Simulation summary

We ran DFT-r2SCAN on orthorhombic AuLiS (Fddd, orthorhombic) and found that its mean Bader basin volume (Li) is 3.8 Å³, its mean Bader basin volume (Au) is 25.6 Å³ and its mean Bader basin volume (S) is 27.8 Å³.
When triclinic BiCl₈Mn₂ (P-1, triclinic) is calculated with r2SCAN+U+rVV10, the energy above hull is 58 meV/atom, the density is 3.37 g/cm³ and the formation energy with spin-orbit coupling is -1.220 eV/atom.